Formula, Space group, Case, Method, Remark, Highest Γ-point phonon frequency [cm-1]
LaAgMgAl4, P4/mmm, fixed LaAgMgIn4 cell, DFT (PBEsol), without LO-TO splitting, 224